Simulation summary

TiPd2Ag in Pmmn by EAM (force field) -> mean atomic volume 16.3 Å^3/atom